{"compound": "GeSiO4", "space_group": "Cmmm", "method": "r²SCAN", "E_f [eV atom⁻¹]": -2.33}
{"compound": "Bi7Cu16TaO32", "space_group": "C2", "method": "HSEsol", "E_f [eV atom⁻¹]": -0.93}
{"compound": "NbPt3", "space_group": "I4/mmm", "method": "r²SCAN", "E_f [eV atom⁻¹]": -0.71}
{"compound": "Y2Pt5Ge3", "space_group": "Ibam", "method": "r²SCAN", "E_f [eV atom⁻¹]": -0.94}